PBEsol predicts that Sc2ZrN3 (Immm) has a K_0 of 233 GPa.

PBEsol gives sodium silver antimonide (Na3Ag3Sb2) (R-3m, No. 166) a K_0 of 30 GPa.